Computed values

According to optB88-vdW, MgGeSbAsO8 (Cm) has an average volume per atom of 12.1 Å³ per atom.
At the mTASK level, AgCuLa2Mg2P4 (Cm) (remark: doubtful) shows an electron band mass of 0.54 m_0.
According to MACE-MPA-0 (machine-learned potential), AlMn (Pm-3m) ((110) plane strained biaxially by -1.6%) (remark: without LO-TO splitting) has a highest phonon wavenumber at q = 0 (without LO–TO splitting) of 290 1/cm.
According to MACE-MPA-0 (machine-learned potential), GaPd2LaMg (I-4m2) has a min. optical phonon freq. at Γ (imag. as negative) of 59.59 1/cm.
At the r²SCAN level, Cu2CaSiO4 (I-42m) shows a calculated band gap E_g of 0.67 eV.
According to GGA-PBEsol, VTaCN (Imm2) has an average volume per atom of 9.8 Å³ per atom.
At the r²SCAN+D3(BJ)-ATM level, ZrCdK2O4 (I-4) shows a static k value of 9.2.
At the r²SCAN level, SnZn2Se4 (I-4) (remark: doubtful) shows a direction-averaged optical dielectric constant of 7.131 and a mean long-wavelength refractive index of 2.670.
According to r²SCAN, Zn3Hg2S5 (R3m) has a calculated density of 5.724 g cm⁻³, an average nearest-neighbour interatomic distance of 2.385 angstrom, a unit-cell parameter a of 3.933 angstrom, a unit-cell parameter c of 49.23 angstrom and a mean distance between the mercury site and the 4 closest atoms of 2.526 angstrom.
According to r²SCAN+SOC, TiZrTa2Ge2 (I4mm) has an electronic DOS in a window of about ±0.2 eV centered on the Fermi energy of 0.470 states/eV per atom.
At the HSE level, ZnHg3Te4 (I-42m) shows a calculated E_g (direct) of 0.408 eV and a reciprocal of the direction-averaged inverse hole effective mass of 0.081 m_0.
At the r²SCAN level, VTiC (P4/nmm) shows an average volume per atom of 11.6 Å³ per atom.
As measured, Mg2GeO4 (Fd-3m) has a = 8.255 Å (spinel, high-pressure phase) and a density of 4.389 g/cm³ (spinel, single crystal, 298 K). According to r²SCAN, gamma-Mg2GeO4 has a unit-cell parameter a of 8.242 angstrom, a calculated density of 4.396 g cm⁻³, an average nearest-neighbour interatomic distance of 1.864 angstrom and a shortest Mg nearest-neighbor distance of 2.060 angstrom.
At the HSE level, NiAs-type ScTe (P63/mmc) (remark: doubtful) shows an average v_F of 4.691 10⁵ m/s.
At the DFT-LDA level, Ga3CuAs2Se2 (P-4m2) (3 GPa) shows an average volume per atom of 20.9 Å³ per atom.
According to r²SCAN+SOC, Tl2PtCl6 (Fm-3m) has a ΔE_f of -0.96 eV per atom.
At the MACE-MPA-0 (machine-learned potential) level, V2HfO (Cmmm) shows a min. optical phonon freq. at Γ (imag. as negative) of 64.31 1/cm.
According to r²SCAN, Sn3Mn4Ba4Ge (I4mm) (remark: not the ground state) has an electronic DOS in a window of about ±0.4 eV centered on the Fermi energy of 0.524 states/eV per atom, a spin polarization near E_F of -41.47 %, a Voigt–Reuss–Hill shear modulus of 22.01 GPa, a modulus of elasticity (Hill average) of 54.16 GPa, a second-order elastic constant C11 of 75.65 GPa and a second-order elastic constant C12 of 10.10 GPa.
At the r²SCAN+D3(BJ) level, GaAlN2 (P4/nmm) (at 4 GPa) shows an average volume per atom of 8.7 Å³ per atom.
At the r²SCAN level, HfTiNb8 (Cmmm) (remark: without LO-TO splitting) shows a highest phonon wavenumber at q = 0 (without LO–TO splitting) of 217 1/cm.
According to r²SCAN, Bi2AlGa (I-42d) has a calculated density of 6.637 g cm⁻³, an average nearest-neighbour interatomic distance of 2.752 angstrom, a unit-cell parameter a of 6.362 angstrom, a unit-cell parameter c of 12.73 angstrom and a mean distance between the bismuth site and the 4 closest atoms of 2.755 angstrom.
According to r²SCAN, LiBeN (P21/c) has a mean κ_lat (T = 300 K) of 17.00 W m⁻¹ K⁻¹ and a mean κ_lat of the monoisotopic crystal at T = 300 K of 17.41 W m⁻¹ K⁻¹.
According to r²SCAN+rVV10, Cd2MgTe3 (Pm) (remark: doubtful: it includes the strain energy of another functional's geometry) has a formation energy referenced to the R3m phases of MgTe and CdTe of 1.708 meV atom⁻¹.
At the PET-OMAD-S (machine-learned potential) level, GaSc5N6 (Pmmm) shows a ΔE_f of -1.75 eV per atom.
At the GGA-PBEsol level, CaSrNCl (R-3m) shows a bulk modulus B of 58 GPa.
At the r²SCAN+SOC level, CuAl2 (C2/c) shows an electronic DOS in a window of about ±0.2 eV centered on the Fermi energy of 0.320 states/eV per atom.
At the rigid-ion Morse (force field) level, SnCa2O4 (Pbam) ((001) plane strained biaxially by -3%) shows an energy difference ΔE with respect to the unstrained lattice of 19.19 meV atom⁻¹ and an average in-plane stress (tensile positive) of -7.966 GPa.
At the DFT-LDA level, Sc2YAl2N5 (R3m) (remark: doubtful: the gap is so narrow that the bands may be crossed or inverted) shows a calculated E_g (direct) of 0.944 eV.
At the HSE level, Al2PtNb (P4/mmm) (remark: without LO-TO splitting) shows a highest phonon wavenumber at q = 0 (without LO–TO splitting) of 344 1/cm.
At the HSE12s level, Fe6Co4NiPd (C2/m) (remark: doubtful: the cell isn't fully relaxed) shows an electronic DOS in a window of about ±0.4 eV centered on the Fermi energy of 0.213 states/eV per atom, a spin polarization near E_F of 3.09 % and a maximum atom-resolved spin moment of 3.646 Bohr magnetons.
At the PET-OMat-S (machine-learned potential) level, BiHfTi2 (P4/mmm) shows a Voigt–Reuss–Hill shear modulus of 43.89 GPa, a modulus of elasticity (Hill average) of 114.7 GPa, a second-order elastic constant C11 of 127.6 GPa, a second-order elastic constant C12 of 92.55 GPa, a second-order elastic constant C13 of 71.40 GPa and a second-order elastic constant C33 of 165.1 GPa.
According to MACE-MPA-0 (machine-learned potential), PtAgCu2 (P4mm) has an average volume per atom of 14.4 Å³ per atom.